Simulation summary

Task: estimate the HSE12s result for the scandium gallium carbide ScGa₃C₃ (P6₃/mmc, hexagonal).
Answer: calculated energy gap 1.12 eV